DFT results

Ga₂Al₃Sb₄As (space group #8) was studied in PBE, where its calculated energy gap between occupied and unoccupied states equals 0.000 eV.
Within PBE, a neutral hydrogen interstitial in In₂GaAs₃ (space group #156) (supercell size: 24 atoms) is found to have a calculated energy gap between occupied and unoccupied states of 0.000 eV.
Neutral selenium on the tungsten site (next to 3 Se and 3 Te) in WMoSeTe₃ (space group #8) (supercell size: 24 atoms) was studied in LDA, where its calculated energy gap between occupied and unoccupied states equals 0.000 eV.
Within PW91, Pb₃Sn₂S₄Se (space group #8) is found to have a calculated energy gap between occupied and unoccupied states of 0.178 eV.